crystal, space group, system, method, remark, energy difference ΔE relative to the calculation started from ferromagnetic (FM) order [meV per Co atom]
monoclinic Co4Ge, No. 15, spin-paired calculation, HISS, doubtful: it includes the strain energy of another functional's geometry, 1307
cubic Ta3NbCo8Ga4, No. 221, spin-paired calculation, r2SCAN, doubtful: it includes the strain energy of another functional's geometry, 323.7
CoPd2, C2/m, spins alternating (010) planes, HSE12s, doubtful: it includes the strain energy of another functional's geometry, -174.7
orthorhombic Co5Pd2, No. 71, AFM stacking of FM (110) layers, GAM, doubtful: it includes the strain energy of another functional's geometry, 336.2
orthorhombic CoAu3In3Sn, No. 25, AFM stacking of FM (100) layers, r2SCAN, doubtful: it includes the strain energy of another functional's geometry, 99.81
orthorhombic TaCo5, No. 65, AFM stacking of FM (100) layers, GAM, doubtful: it includes the strain energy of another functional's geometry, 211.7
tetragonal Sr2CoO3Cl, No. 129, spin-paired calculation, r2SCAN, "doubtful: the run may have ended in a false, metastable or unconverged electronic or spin state", 2.45
tetragonal Co4Au, No. 87, AFM stacking of FM (001) layers, HISS, doubtful: it includes the strain energy of another functional's geometry, 200.1
CoB4O7, Cmcm, spins alternating (001) planes, r2SCAN, doubtful, -3.19
orthorhombic Co3Zn2B2, No. 65, AFM stacking of FM (001) layers, r2SCAN, doubtful: it includes the strain energy of another functional's geometry, 40.48
orthorhombic NbCo5, No. 65, spin-paired calculation, MS-PBEl, doubtful: it includes the strain energy of another functional's geometry, 122.4
ScCoC, P42/mmc, spins alternating (110) planes, r2SCAN, doubtful: it includes the strain energy of another functional's geometry, -53.40
rhombohedral BaCoC2O6, No. 166, AFM stacking of FM (10-10) layers, PBEsol+SOC, doubtful: it includes the strain energy of another functional's geometry, -39.15
tetragonal CoPt2, No. 141, spin-paired calculation, PBEsol, doubtful: two programs disagree under PBEsol, 354.5
tetragonal WCo2Pt, No. 119, AFM stacking of FM (100) layers, OFR2, doubtful: it includes the strain energy of another functional's geometry, 58.95
rhombohedral CoGaB2O6, No. 148, AFM stacking of FM (10-10) layers, SOGGA11, doubtful: it includes the strain energy of another functional's geometry, -799.1
Sc4Co2PdZn, R-3m, spins alternating (10-10) planes, r2SCAN, doubtful: it includes the strain energy of another functional's geometry, 32.01
orthorhombic CdCoF5, No. 71, AFM stacking of FM (110) layers, BLYP+SOC, doubtful: it includes the strain energy of another functional's geometry, -105.2
Co4Au5, I4/mmm, spins alternating (001) planes, LDA, doubtful: it includes the strain energy of another functional's geometry, 255.4
Y2CoWO6, R-3, no spin, LDA, doubtful: it includes the strain energy of another functional's geometry, 182.1
tetragonal WCoPt2, No. 139, AFM stacking of FM (001) layers, SOGGA11, doubtful: it includes the strain energy of another functional's geometry, 6.56
Co2AlInO8, P-1, no spin, OFR2, doubtful: it includes the strain energy of another functional's geometry, 234.3
hexagonal Sc3Co2Al4, No. 174, spin-paired calculation, optB86b-vdW, doubtful: it includes the strain energy of another functional's geometry, 9.06
Co2AgAl4, R-3m, no spin, WC, doubtful: it includes the strain energy of another functional's geometry, 19.06
Co4Si, I4/m, spins alternating (001) planes, WC, doubtful: it includes the strain energy of another functional's geometry, 2.99
Nb2Co3Zn2, R-3m, no spin, LDA, doubtful: it includes the strain energy of another functional's geometry, 2.00
cubic Co3Si, No. 221, spin-paired calculation, HSE12s, doubtful: it includes the strain energy of another functional's geometry, 1396
monoclinic Sr2CaCoS6, No. 14, spin-paired calculation, r2SCAN, doubtful, 98.68
orthorhombic Co, No. 63, spin-paired calculation, HSE12, doubtful: it includes the strain energy of another functional's geometry, 1633
Co4Ag3Al, Cm, no spin, r2SCAN-L, doubtful: it includes the strain energy of another functional's geometry, 275.8
Co8InSiAl6, Fmmm, spins alternating (010) planes, r2SCAN, doubtful: it includes the strain energy of another functional's geometry, -6.03
orthorhombic Co5Pb, No. 65, spin-paired calculation, mBEEF, doubtful: it includes the strain energy of another functional's geometry, 443.2